- reaction intermediate for the protolytic cleavage Ta(OH)2Br3 + H2O → Ta(OH)3Br2 + HBr (gas phase), singlet, whose only reacting bonds are the old H-O and the new Ta-O: ωB97X-D3(BJ) H-Br distance (bond that the reaction forms) 2.05 Å, H-Br Mayer bond order (bond that the reaction forms) 0.27